Simulation summary

crystal  space group  case  theory  difference between the largest and the smallest expansion along the cell's axes, from 300 K to 900 K, in dynamics under a universal potential [10⁻⁶/K]
rhombohedral Au12 Ba2 Pd5  R-3m, rhombohedral  temperature: 900  PET-MAD  3.6